reaction Ni(EtCp)* → Ni(cyclo[C(CHCH3)CHCHCHCH])* + H* on Al-terminated Ni2Al3(10-11) by optB88-vdW//rev-vdW-DF2 (remark: this method puts whole depositions too far uphill) -> reaction energy (each species adsorbed separately) -0.21 eV
reaction HI* → H* + I* on Mo(110) precovered with 2.3 acac per nm², 1.75 nm² cell, acac: acetylacetonate by rev-vdW-DF2 (remark: not checked against measurements; the layer rearranges into a higher form than its reference, and a lower one may exist; the layer has a lower arrangement that the search missed) -> reaction energy (each species adsorbed separately) -2.65 eV
formation of Ta(CH3O)(NH2)* and CH3OH* from Ta(CH3O)2(NH2)* and H* on the nitrogen-terminated (10-11) facet of ε-TaN by RPBE//rev-vdW-DF2 (remark: this method puts whole depositions too far uphill) -> reaction energy (each species adsorbed separately) 1.12 eV
cyclo[C(CH3)(NCH3)N(CH3)SiH]* → cyclo[C(CH3)(NCH3)N(CH3)Si]* + H* on Co(0001) by r2SCAN+rVV10//rev-vdW-DF2 (remark: not checked against measurements) -> reaction energy (each species adsorbed separately) -0.36 eV
surface reaction H2O2(ads) → OOH(ads) + H(ads) on Cp-covered Ir(111) (1.9 Cp nm⁻²), 1.61 nm² cell by rev-vdW-DF2 (remark: not checked against measurements; an adsorbed state may be short-lived; the layer has a lower arrangement that the search missed) -> reaction energy (each species adsorbed separately) -0.33 eV
loss of one ligand from Rh(acac)2* to give Rh(acac)* + acac* on Rh(100), acac: acetylacetonate by r2SCAN+rVV10//rev-vdW-DF2 (remark: this method puts whole depositions too far uphill) -> reaction energy (each species adsorbed separately) -0.10 eV
CH3CH2CH2C* → CH3CH2CHC* + H* on Si-terminated HfSi(210) (b < c < a) by optB88-vdW//rev-vdW-DF2 (remark: not checked against measurements) -> reaction energy (each species adsorbed separately) 0.15 eV
reaction Ni(CH3CH(CH3)NC(CH3)NC(CH3)CH3)(iPr-amd)* → Ni(iPr-amd)* + CH3CH(CH3)NC(CH3)NC(CH3)CH3* on Al-terminated NiAl(100), iPr-amd: N,N'-diisopropylacetamidinate by optB88-vdW//rev-vdW-DF2 (remark: this method puts whole depositions too far uphill) -> reaction energy (each species adsorbed separately) -1.28 eV
the reaction CH2CHCH2* → CH2CCH2* + H* on Si-terminated NiSi2(111) precovered with 5.2 CH3 per nm², 1.15 nm² cell by RPBE//rev-vdW-DF2 (remark: not checked against measurements) -> reaction energy (each species adsorbed separately) 0.53 eV
reaction Al(CH3CH(CH2)CH3)Cl* → Al(CH3CH(CH2)CH3)* + Cl* on Al/Cu-terminated θ-CuAl2(101) by RPBE//rev-vdW-DF2 (remark: this method puts whole depositions too far uphill) -> reaction energy (each species adsorbed separately) -0.11 eV
the reaction CHOH* → COH* + H* on Hf/N-terminated HfN(100) by r2SCAN+rVV10//rev-vdW-DF2 (remark: not checked against measurements) -> reaction energy (each species adsorbed separately) 0.26 eV
bond-breaking step that turns adsorbed CH2NH into adsorbed CH2N plus hydrogen adatom on Al/Ru-terminated RuAl(110) by optB88-vdW//rev-vdW-DF2 (remark: not checked against measurements) -> reaction energy (each species adsorbed separately) -0.61 eV
Si(100)-(2×1):H with one H per dimer atom, etch step (*Si)2(*SiH)SiH + Br(g) → (*Si)2(*SiH)Si• + HBr(g) (Br• taking H), 1.18 nm² cell by rev-vdW-DF2//r2SCAN+rVV10 (remark: not checked against measurements; without the halogen atom's spin-orbit coupling) -> reaction energy (from the separated reactants to the separated products) -0.52 eV
dissociation of NH* into H* and N* on the Al-terminated ZrAl3(110) surface of the D0₂₃ phase by optB88-vdW//rev-vdW-DF2 (remark: not checked against measurements) -> reaction energy (each species adsorbed separately) 0.18 eV
amorphous SiO2 with 4.1 OH per nm², etch step (*O)SiF3 + HCl(g) + NH3(g) → *OH + NH3(g) + SiClF3(g) (HCl breaking the last Si-O back bond, with NH3 as the proton's relay; once the site has reacted with 2 HF), at the Si that starts bonded to F at 1.56, F at 1.57, F at 1.57 and O at 1.60 Å, whose 1.60 Å bond breaks, 1.45 nm² cell by HSE06-D3(BJ)//r2SCAN+rVV10 with a ωB97M-V cluster correction (remark: not checked against measurements; one patch of a glass that a learned potential made; one site of one small amorphous model; the surface is metastable, as it has a lower form) -> reaction energy (from the separated reactants to the separated products) 0.36 eV
otherwise clean GaAs(110) surface, reaction PH2* + H* → PH* + H2(g) (elimination from an adsorbed fragment; the group's H leaves with the other site's H, and its P atom bonds to that site) at two bonded surface atoms (Ga-PH2 and As-H), 1.35 nm² cell by RPBE//r2SCAN+rVV10 (remark: not checked against measurements) -> reaction energy (to the separated products) 0.56 eV, reaction energy (to the adsorbed products, before desorption) 0.62 eV, desorption energy of the gaseous product -0.06 eV
splitting of surface-bound Mo(NH3)(PF3)4 into surface-bound Mo(NH2)(PF3)4 and one hydrogen adatom on the (001) face of beta-Mo2N terminated by molybdenum and nitrogen by optB88-vdW//rev-vdW-DF2 (remark: this method puts whole depositions too far uphill) -> reaction energy (each species adsorbed separately) -1.59 eV
CHCHCH(ads) → C2H2(ads) + CH(ads) on η2-phase CuAl(001), Al/Cu-terminated, Miller indices referred to axes b < c < a by RPBE//rev-vdW-DF2 (remark: not checked against measurements) -> reaction energy (each species adsorbed separately) 0.57 eV
the reaction HBr* → Br* + H* on Si-terminated Mo3Si(110) precovered with 7.4 Br per nm², 1.35 nm² cell by rev-vdW-DF2 (remark: not checked against measurements) -> reaction energy (each species adsorbed separately) -0.09 eV
Ge(111) with a single hydrogen atom chemisorbed on each first-layer germanium atom, etch step (*Ge)GeF3 + H2O(g) → *GeH + GeF3(OH)(g) (H2O breaking the last Ge-Ge back bond; once the site has reacted with 2 HF), 1.25 nm² cell by r2SCAN+rVV10 (remark: not checked against measurements; may include the relief of strain in an etched pit) -> reaction energy (from the separated reactants to the separated products) 0.35 eV, reaction energy (from the separated reactants to the adsorbed products, before desorption) -0.08 eV, desorption energy of the gaseous product 0.44 eV
β-Si3N4(0001) with respective NH2 and NH surface densities of 6.0 and 6.0 nm⁻², reaction N-SiHCl2* + N → N-SiCl2* + NH (hydrogen abstraction by a radical; following N-H* + SiHCl3 → N-SiHCl2* + HCl; the grafted Si is bonded to one NH of the surface), 1.50 nm² cell by RPBE//r2SCAN+rVV10 (remark: not checked against measurements) -> reaction energy (from the separated reactants to the separated products) 0.01 eV, reaction energy (from the separated reactants to the adsorbed products, before desorption) 0.03 eV, desorption energy of the gaseous product -0.02 eV
Ta(110) clean surface, reaction GeH4 → GeH3* + H* (dissociative adsorption), 1.23 nm² cell by rev-vdW-DF2//r2SCAN+rVV10 (remark: not checked against measurements; other bonds change too) -> reaction energy (from the separated reactants to the product) -4.16 eV
amorphous Na2Si2O5, reaction Na-O + HF → Na-F + H-O of one molecule with one Na-O bond, at one 2.24 Å bond picked as typical, with the attacked Na bonded to 5 O, and the leaving O to 1 Si and 4 Na at angles of 96°, 99°, 101° and 170° to the bond by r2SCAN on r2SCAN+rVV10 geometries (remark: the same calculation in r2SCAN+rVV10 missed its lab check on reaction energies; a learned potential made the glass; other bonds change too; the search is unsure in glasses with a metal; the molecule falls apart with no barrier; the attacked bond doesn't fully break) -> reaction energy (from the free gas and the empty glass, negative if favourable) -0.72 eV
SiFN(CH3)2* → N(CH3)2* + SiF* on the Si-terminated ZrSi2(021) surface (c < a < b) by optB88-vdW//rev-vdW-DF2 (remark: not checked against measurements) -> reaction energy (each species adsorbed separately) -0.64 eV